First-principles data

formula & symmetry & case & method & remark & result \\
\hline
trigonal BaMnP$_2$S$_8$ & No. 147 & - & PBEsol+U & doubtful: the gap is so narrow that the bands may be crossed or inverted & calculated VBM–CBM gap 0.11 eV \\
monoclinic ZrTiAg$_8$ & No. 12 & - & r2SCAN+D3(BJ) & - & average DOS within approximately ±0.4 eV of the Fermi level 0.467 states/eV per atom; mixing enthalpy with respect to Immm ZrAg$_4$ and Immm TiAg$_4$ 1.774 meV per atom \\
rhombohedral V$_7$Co$_6$ & No. 166 & - & PBEsol & - & cell volume per atom 11.5 Å³ per atom \\
tetragonal Ni$_4$Au$_3$(001) surface & No. 139 & 12.1-Å-thick slab & r2SCAN & - & average nearest-neighbour interatomic distance 2.519 angstrom; film thickness (nucleus to nucleus) 10.04 angstrom; minimum interatomic distance 2.403 angstrom \\